Calculated properties

- HfRuIn₅ (No. 123): r2SCAN Bader partial charge averaged over Hf sites 1.22 e, Bader partial charge averaged over Ru sites -0.87 e, Bader partial charge averaged over In sites -0.07 e
- La₂Rh₂Ir₃B₄ (No. 69): r2SCAN real part of the dielectric constant at a wavelength of 633 nm 6.0, optical dielectric constant (imaginary part, 633 nm) 24
- RaLaBr₄ (No. 15): r2SCAN+rVV10 volume per atom 34.8 Å3/atom
- Na4MnPu3S8 (R-3m): r2SCAN Bader partial charge averaged over Na sites 0.86 e, Bader partial charge averaged over Mn sites 1.30 e, Bader partial charge averaged over Pu sites 1.88 e, Bader partial charge averaged over S sites -1.30 e
- FeRh5Ga2 (I4/mmm): r2SCAN bulk modulus 225 GPa
- MgFe₂RuC (No. 123): r2SCAN (remark: metallic, and in good metals electrons carry most of the heat) Pugh ratio (K/G) 1.74, longitudinal sound velocity 6.66 km/s, shear sound velocity 3.80 km/s, mean sound speed 4.23 km/s, ΘD 546 K, minimal lattice thermal conductivity (k_min) 1.5 W/m·K
- Er₃O₂F₅ (No. 62): r2SCAN volume per atom 12.4 Å3/atom
- Ca₇SeBr₁₂ (No. 148): r2SCAN + SOC spin-splitting energy ΔE (VB) 0.00 meV, spin-splitting parameter α of the valence band 0.00 eV Å, spin splitting ΔCB 0.00 meV, spin-splitting parameter α of the conduction band 0.00 eV Å